the cleavage of the Si–N bond by HF in water for the Si(CH3)3-NHSiH3 cluster model of SiCN (3 further explicit waters, etchant at 1 mol/L, associative path) was studied in ωB97M-V/SMD//B3LYP-D4 (remark: this method missed its lab check; the change with temperature is unreliable; ωB97M-V's Si-N barriers are far below those from measured etch rates), where its largest free energy barrier at 80 °C measured from the reactants or any preceding minimum equals 50.2 kJ/mol and its log10 of the pseudo-first-order Eyring rate constant per bond in s⁻¹ at 80 °C and 1 mol/L etchant equals 5.4.
Within ωB97M-V/SMD//B3LYP-D4, the splitting of the Si–Si bond of the Si model cluster SiH3-SiH3 on reaction with the HF2⁻ anion under aqueous conditions (3 further explicit waters, etchant at 1 mol/L, associative path) (remark: this method missed its lab check; the change with temperature is unreliable) is found to have a largest free energy barrier at 80 °C measured from the reactants or any preceding minimum of 96.8 kJ/mol and a log10 of the pseudo-first-order Eyring rate constant per bond in s⁻¹ at 80 °C and 1 mol/L etchant of -1.5.
HF2⁻-mediated Si–N bond breaking in the Si(NHSiH3)2F-NHSiH3 cluster model of silicon nitride in water (3 further explicit waters, etchant at 1 mol/L, associative path) was studied in ωB97M-V/SMD//B3LYP-D4 (remark: this method missed its lab check; the change with temperature is unreliable; ωB97M-V's Si-N barriers are far below those from measured etch rates), where its largest free energy barrier at 80 °C measured from the reactants or any preceding minimum equals 47.2 kJ/mol and its log10 of the pseudo-first-order Eyring rate constant per bond in s⁻¹ at 80 °C and 1 mol/L etchant equals 5.9.
Within ωB97M-V/SMD//B3LYP-D4, the aqueous oxidation of the Si-H bond of Si(OSiH3)3-H (a cluster model of silicon's native oxide) by HO2⁻ (3 further explicit waters, etchant at 1 mol/L, multistep oxidation) (remark: this method missed its lab check; the change with temperature is unreliable; probably too high, as this functional overestimates saddles with a long O-O bond) is found to have a largest free energy barrier at 80 °C measured from the reactants or any preceding minimum of 76.2 kJ/mol and a log10 of the pseudo-first-order Eyring rate constant per bond in s⁻¹ at 80 °C and 1 mol/L etchant of 1.6.
the aqueous cleavage of the Si-Cl bond of Si(OSiH3)3-Cl (a cluster model of SiO2 with leftover Cl) by water (3 further explicit waters, in pure water, direct path with no adduct) was studied in ωB97M-V/SMD//B3LYP-D4 (remark: this method missed its lab check; the change with temperature is unreliable), where its largest free energy barrier at 80 °C measured from the reactants or any preceding minimum equals 55.6 kJ/mol, its log₁₀(k_TST/s⁻¹) per bond (pure H₂O, 80 °C) equals 4.6, its largest free energy barrier at 160 °C measured from the reactants or any preceding minimum equals 68.9 kJ/mol and its log₁₀(k_TST/s⁻¹) per bond (pure H₂O, 160 °C) equals 4.7.
the aqueous cleavage of the Si-Ge bond of Si(OSiH3)3-GeH3 (a cluster model of SiGe under its native oxide) by OH⁻ (3 further explicit waters, etchant at 1 mol/L, associative path) was studied in ωB97M-V/SMD//B3LYP-D4 (remark: this method missed its lab check; the change with temperature is unreliable; ωB97M-V's barriers for Ge and SiGe are far above those from measured etch rates), where its largest free energy barrier at 80 °C measured from the reactants or any preceding minimum equals 56.0 kJ/mol and its log10 of the pseudo-first-order Eyring rate constant per bond in s⁻¹ at 80 °C and 1 mol/L etchant equals 4.6.
Within ωB97M-V/SMD//B3LYP-D4, the aqueous oxidation of the Si-Sn bond of SiF3-SnH3 (a cluster model of SiGeSn) by peracetic acid (3 further explicit waters, etchant at 1 mol/L, multistep oxidation) (remark: this method missed its lab check; the change with temperature is unreliable) is found to have a largest free energy barrier at 80 °C measured from the reactants or any preceding minimum of 52.1 kJ/mol and a log10 of the pseudo-first-order Eyring rate constant per bond in s⁻¹ at 80 °C and 1 mol/L etchant of 5.2.
Within ωB97M-V/SMD//B3LYP-D4, the aqueous cleavage of the Ge-Si bond of GeH2(SiH3)-SiH3 (a cluster model of SiGe) by HO2⁻ (keeping its O-O bond) (3 further explicit waters, etchant at 1 mol/L, direct path with no adduct) (remark: this method missed its lab check; the change with temperature is unreliable; rough, as its top isn't a saddle; ωB97M-V's barriers for Ge and SiGe are far above those from measured etch rates) is found to have a largest free energy barrier at 80 °C measured from the reactants or any preceding minimum of 127.6 kJ/mol and a log10 of the pseudo-first-order Eyring rate constant per bond in s⁻¹ at 80 °C and 1 mol/L etchant of -6.0.
the aqueous cleavage of the In-N bond of In(OH)2(H2O)-NHIn(OH)2(H2O) (a cluster model of InN) by HF with H3O⁺ (3 further explicit waters, etchant at 1 mol/L, its parts already together, a path on which the metal first binds the new group) was studied in ωB97M-V/SMD//B3LYP-D4 (remark: this method missed its lab check; the change with temperature is unreliable; the metal has fewer neighbors than in many solids, so may react far more easily than its film; the metal may hold too few waters; ωB97M-V's barriers on metals are below measured ones; forms with a further bridge, which can be much lower, were left out), where its largest free energy barrier at 80 °C measured from the reactants or any preceding minimum equals 70.0 kJ/mol and its log10 k (Eyring, per bond, k in s⁻¹, 80 °C, 1 M preassociated etchant) equals 2.5.
Within ωB97M-V/SMD//B3LYP-D4, the aqueous cleavage of the Si-C bond of Si(OH)3-C≡CH (a cluster model of a low-k film, as made or after a plasma) by water (3 further explicit waters, in pure water, associative path) (remark: this method missed its lab check; the change with temperature is unreliable) is found to have a largest free energy barrier at 80 °C measured from the reactants or any preceding minimum of 112.0 kJ/mol, a log₁₀(k_TST/s⁻¹) per bond (pure H₂O, 80 °C) of -3.7, a largest free energy barrier at 160 °C measured from the reactants or any preceding minimum of 126.9 kJ/mol and a log₁₀(k_TST/s⁻¹) per bond (pure H₂O, 160 °C) of -2.3.
Within ωB97M-V/SMD//B3LYP-D4, the aqueous oxidation of the Si-Si bond of SiH2(SiH3)-SiH3 (a cluster model of silicon) by H2O2 with H3O⁺ (3 further explicit waters, etchant at 1 mol/L, its parts already together, one-step oxidation) (remark: this method missed its lab check; the change with temperature is unreliable; probably too high, as this functional overestimates saddles with a long O-O bond) is found to have a largest free energy barrier at 80 °C measured from the reactants or any preceding minimum of 149.2 kJ/mol and a log10 k (Eyring, per bond, k in s⁻¹, 80 °C, 1 M preassociated etchant) of -9.2.
the aqueous cleavage of the Si-O bond of Si(OH)3-OCH3 (a cluster model of deposited SiO2) by OH⁻ (3 further explicit waters, etchant at 1 mol/L, associative path) was studied in ωB97M-V/SMD//B3LYP-D4 (remark: this method missed its lab check; the change with temperature is unreliable), where its largest free energy barrier at 80 °C measured from the reactants or any preceding minimum equals 49.1 kJ/mol and its log10 of the pseudo-first-order Eyring rate constant per bond in s⁻¹ at 80 °C and 1 mol/L etchant equals 5.6.
Within ωB97M-V/SMD//B3LYP-D4, hydrolysis of the Si–Ge bond in the SiGe cluster model SiH(GeH3)2-GeH3 by H2O in aqueous solution (3 further explicit waters, in pure water, associative path) (remark: this method missed its lab check; the change with temperature is unreliable; ωB97M-V's barriers for Ge and SiGe are far above those from measured etch rates) is found to have a largest free energy barrier at 80 °C measured from the reactants or any preceding minimum of 128.7 kJ/mol, a log₁₀(k_TST/s⁻¹) per bond (pure H₂O, 80 °C) of -6.2, a largest free energy barrier at 160 °C measured from the reactants or any preceding minimum of 142.7 kJ/mol and a log₁₀(k_TST/s⁻¹) per bond (pure H₂O, 160 °C) of -4.3.
the cleavage of the Ge–O bond by HCl in water for the GeCl(OH)2-OGeH3 cluster model of GeO2 (3 further explicit waters, etchant at 1 mol/L, its parts already together, associative path) was studied in ωB97M-V/SMD//B3LYP-D4 (remark: this method missed its lab check; the change with temperature is unreliable), where its largest free energy barrier at 80 °C measured from the reactants or any preceding minimum equals 42.9 kJ/mol and its log10 k (Eyring, per bond, k in s⁻¹, 80 °C, 1 M preassociated etchant) equals 6.5.
Within ωB97M-V/SMD//B3LYP-D4, Si–Si oxidation in SiH(SiH3)(OH)–SiH3 (Si cluster model) by CH3COOOH(aq) (3 further explicit waters, etchant at 1 mol/L, multistep oxidation) (remark: this method missed its lab check; the change with temperature is unreliable) is found to have a largest free energy barrier at 80 °C measured from the reactants or any preceding minimum of 95.7 kJ/mol and a log10 of the pseudo-first-order Eyring rate constant per bond in s⁻¹ at 80 °C and 1 mol/L etchant of -1.3.
Within ωB97M-V/SMD//B3LYP-D4, aqueous-phase scission of the gallium–nitrogen bond in Ga(OH)2(H2O)-NHGa(OH)2(H2O) (a molecular model for GaN) by the HF2⁻ ion (3 further explicit waters, etchant at 1 mol/L, a path on which the metal first binds the new group) (remark: this method missed its lab check; the change with temperature is unreliable; the metal has fewer neighbors than in many solids, so may react far more easily than its film; the metal may hold too few waters; ωB97M-V's barriers on metals are below measured ones; forms with a further bridge, which can be much lower, were left out) is found to have a largest free energy barrier at 80 °C measured from the reactants or any preceding minimum of 63.2 kJ/mol and a log10 of the pseudo-first-order Eyring rate constant per bond in s⁻¹ at 80 °C and 1 mol/L etchant of 3.5.